{"formula": "Ba2Pd6GeAs", "sg": "R-3m, rhombohedral", "xc": "vdW-DF2", "density of states within about 0.4 eV of the Fermi energy [states/eV per atom]": 0.363}
{"formula": "Pd7PtGe4Si4", "sg": "Fmm2", "case": "middle pair", "xc": "GGA-PBEsol", "density of states within about 0.4 eV of the Fermi energy [states/eV per atom]": 0.263, "binding energy E_b of the defect pair (negative for attraction) [eV]": 0.009}
{"formula": "HfAg3S4", "sg": "P-43m", "case": "Zr substituting for Hf, 1 in 4", "xc": "HISS", "density of states within about 0.4 eV of the Fermi energy [states/eV per atom]": 0.592}
{"formula": "WPd2", "sg": "I4/mmm", "case": "neutral Pd vacancy, 27-atom cell", "xc": "GGA-PBEsol", "density of states within about 0.4 eV of the Fermi energy [states/eV per atom]": 0.693}